DFT results

Crystal; System; Method; Remark; Activation barrier from reactants adsorbed at infinite separation [eV]
the reaction Mo(acac)3* + H* → Mo(acac)2* + Hacac* on Mo(110) precovered with 9.1 H per nm²; 1.75 nm² cell, Hacac: acetylacetone (enol), acac: acetylacetonate; optB88-vdW//rev-vdW-DF2; "the same calculation in rev-vdW-DF2 missed its lab check on clean surfaces' barriers; the barrier may be too low, as DFT didn't follow the whole path; DFT didn't follow the whole path"; 2.71
Langmuir–Hinshelwood step Me-amd* + O* → CH₃NC(CH₃)NCH₂* + OH* on Cu(111); Me-amd: N,N'-dimethylacetamidinate; rev-vdW-DF2; this method missed its lab check; 0.86
adsorbate reaction NH* + O* ⟶ OH* + N* on the (100) surface of rhodium; -; RPBE//rev-vdW-DF2; -; 0.97
reaction ZrF* + H* → Zr* + HF* on Al-terminated D023-ZrAl3(110); -; rev-vdW-DF2; "this method missed its lab check; the saddle is only one stage's, and another may be higher; DFT didn't follow the whole path"; 2.60
surface step Si₃H₈* + I* → SiH₃SiH₂SiH₂* + HI* on the Si-terminated NbSi₂(10-12) surface carrying 5.2 preadsorbed I per nm²; cell cross-section 1.53 nm^2; r2SCAN+rVV10//rev-vdW-DF2; "the same calculation in rev-vdW-DF2 missed its lab check on clean surfaces' barriers; an adsorbed state may be short-lived; the barrier may be too high, as the path starts above the reactants' lowest state; the surface itself rearranges"; 2.00
elementary step acac* + N₂H₄* -> Hacac* + NH₂NH* on the Pt(111) surface; Hacac: acetylacetone (enol), acac: acetylacetonate; optB88-vdW//rev-vdW-DF2; "the same calculation in rev-vdW-DF2 missed its lab check; a lower minimum lies just before the saddle"; 0.13
reaction Cu(CH3)* + H* → Cu* + CH4* on Al/Cu-terminated θ-CuAl2(101); -; optB88-vdW//rev-vdW-DF2; the same calculation in rev-vdW-DF2 missed its lab check; 1.20
the reaction CoH* + H* → Co* + H2* on Co/Si-terminated CoSi2(110); -; RPBE//rev-vdW-DF2; only an estimate, as no saddle converged; 0.34
reaction MoF₆* + SiCl₃* → MoF₅* + SiCl₃F* on Mo/Si-terminated tetragonal MoSi₂(110); -; RPBE//rev-vdW-DF2; DFT didn't follow the whole path; 0.73
reaction Ir(CH2CHCHCH2)(Cp)* + O* → Ir(CH2CHCCH2)(Cp)* + OH* on Ir(111) precovered with 7.4 O per nm²; cell cross-section 1.61 nm^2; RPBE//rev-vdW-DF2; "the barrier may be too high, as the path starts above the reactants' lowest state; a lower path, on which other bonds change too, may exist"; 1.76
the reaction Ru(CH2CHCHCH2)(PhEt)* + O* → Ru(CH2CHCHCH)(PhEt)* + OH* on Ru(10-15) precovered with 5.9 O per nm²; 1.69 nm² cell, PhEt: ethylbenzene; r2SCAN+rVV10//rev-vdW-DF2; "the same calculation in rev-vdW-DF2 missed its lab check on clean surfaces' barriers; the layer rearranges into a higher form than its reference, and a lower one may exist; the search may have missed a lower arrangement of the layer"; 1.11
the reaction Al(CH3CH(CH2)CH3)2* + Ti(CH3)Cl3* → Al(CH3CH(CH2)CH3)2Cl* + Ti(CH3)Cl2* on Al-terminated Al3Ti(110); -; r2SCAN+rVV10//rev-vdW-DF2; "the same calculation in rev-vdW-DF2 missed its lab check; may include the slab's own magnetism; only an estimate, as no saddle converged"; 0.43